Calculated properties

compound & space group & case & method & remark & surface energy [J/m²] \\
\hline
tetragonal Ir3Pt(110) slab & P4/mmm, #123 & film 7.7 angstroms in thickness & PBEsol & - & 3.03 \\
tetragonal Sc4Zr5(110) slab & I4/mmm, #139 & film 6.7 angstroms in thickness & PET-OMAD-S (machine-learned potential) & - & 1.13 \\
hexagonal AuBi2Mg6(10-10) slab & P-62m, #189 & film 13.2 angstroms in thickness & HISS & doubtful: it includes the strain energy of another functional's geometry & 0.45 \\
tetragonal Li2RaSe4Sn(100) slab & I-42m, #121 & film 10.7 angstroms in thickness & PBEsol & - & 0.39 \\